DFT results

Within r2SCAN+rVV10, C$_6$H$_{16}$N$_2$O$_6$ (#4) is found to have a hole effective mass at 3 degrees from the crystallographic c direction of 3.4 mₑ.
Ca2SnS3 (P-3m1) was studied in r2SCAN, where its valence-band hole effective mass within the ab plane equals 0.79 mₑ and its c-axis hole effective mass equals 0.35 mₑ.
CsTlOsO$_4$ (#82) was studied in r2SCAN+rVV10, where its valence-band hole effective mass within the ab plane equals 33 mₑ and its c-axis hole effective mass equals 18 mₑ.
Within r2SCAN+U, SrMn2(PO4)2 (R-3) is found to have a valence-band hole effective mass within the ab plane of 6.8 mₑ.
Within r2SCAN+rVV10, BaBiSe$_2$F (#129) is found to have a valence-band hole effective mass within the ab plane of 0.40 mₑ and a c-axis hole effective mass of 20 mₑ.
Within r2SCAN+rVV10, C$_{10}$H$_{20}$O$_2$Si (#2) is found to have a m$_h$* (12° from b*) of 1.9 mₑ and a hole band mass in a direction inclined at 2° to [100] of 11 mₑ.
Ti$_3$V$_5$O$_{16}$ (#8) was studied in r2SCAN+U, where its hole effective mass along the b axis equals 4.1 mₑ, its effective hole mass m$_h$ parallel to [101] equals 9.2 mₑ and its hole effective mass m$_h$* at 6° to the [10$\bar{1}$] axis equals 34 mₑ.
Within r2SCAN+rVV10, C$_{20}$H$_{24}$As$_2$Cl$_2$O$_4$S$_4$ (#2) is found to have a hole mass along the a-axis of 6.9 mₑ, a hole effective mass at 11 degrees from the crystallographic c direction of 8.3 mₑ and a m$_h$* (2° from b*) of 40 mₑ.
Within r2SCAN, Na3Ca2AmO6 (C2/m) is found to have a hole effective mass along the b axis of 6.2 mₑ, a hole band mass in a direction inclined at 8° to [100] of 10 mₑ and an effective mass of holes at 8° to the ab-plane normal of 33 mₑ.
KTlRuF$_6$ (#119) was studied in r2SCAN, where its valence-band hole effective mass within the ab plane equals 15 mₑ.
RaLaF$_5$ (#15) was studied in r2SCAN, where its effective mass of holes at 21° to the bc-plane normal equals 3.1 mₑ, its hole effective mass m$_h$* at 15° to the [10$\bar{1}$] axis equals 9.5 mₑ and its hole effective mass along the b axis equals 28 mₑ.
YCoH$_4$ (#63) was studied in r2SCAN, where its c-axis hole effective mass equals 0.19 mₑ, its hole mass along the a-axis equals 0.43 mₑ and its hole effective mass along the b axis equals 0.44 mₑ.